| Compound | Symmetry | Functional | Result |
|---|---|---|---|
| Cs2AuZn2 | P3m1, trigonal | rev-vdW-DF2 | E_form -0.15 eV per atom |
| CaInSb | Cmcm | DFT-HSE06 | theoretical E_gap 0.00 eV |